Calculated properties

DFT (PBEsol) run on Ru4NbY3(1 1 0) [P4/mmm], 6.9 Å thick film finished: calculated band gap = 0.00 eV
hybrid DFT (HSE06) run on TaFeB [P-62m], (10-10) surface, 5.1 Å film finished: calculated band gap = 0.00 eV
DFT (PBEsol) run on MgBaAsH(11-20) [P3m1], 4.5 Å thick film finished: calculated band gap = 1.28 eV
DFT (r2SCAN) run on ZrSc4N5 [Immm] finished: calculated band gap = 0.00 eV
hybrid DFT (HSE06) run on RhTi2C [R-3m] finished: calculated band gap = 0.00 eV
HISS run on Mn2La2CGe2(0 1 0) [C2/m], 8.2 Å thick film finished: calculated band gap = 0.00 eV
hybrid DFT (HSE06) run on K5H3F2(0 1 0) [C2/m], 7.7 Å thick film finished: calculated band gap = 3.34 eV
DFT (LDA) run on tetragonal double perovskite AuAgCs2Cl6(1 0 0), 10.8 Å thick film finished: calculated band gap = 1.13 eV
r²SCAN+rVV10 run on CrMo2VN4(11-20) [P-6m2], 4.1 Å thick film finished: calculated band gap = 0.00 eV
r²SCAN+SOC run on Y2ScN3 [Immm], (010) surface, 7.1 Å film finished: calculated band gap = 0.64 eV
SOGGA11-X run on LaScTa2O8 [P2] finished: calculated band gap = 7.86 eV
DFT (PBEsol) run on hcp Ba [P63/mmc], (10-10) surface, 15.0 Å film finished: calculated band gap = 0.00 eV [experiment: bulk Ba (bcc, Im-3m): band gap = 0 eV (a metal, no gap)]
optB86b-vdW run on AgCa2, slab model of the (10-10) surface, around 7 angstroms thick, outermost calcium swapped out for magnesium finished: calculated band gap = 0.00 eV
mBJ run on Rh2BiPS2 [P21] finished: calculated band gap = 0.80 eV
hybrid DFT (HSE06) run on Mo4W3Nb2(10-10) [P-3m1], 7.7 Å thick film finished: calculated band gap = 0.00 eV
hybrid DFT (HSE06) run on NiB4(11-20) [R-3m], 7.2 Å thick film finished: calculated band gap = 0.00 eV